First-principles data

Calculations on AuCaPb in F-43m with r²SCAN yield an energy of formation of -0.65 eV per atom.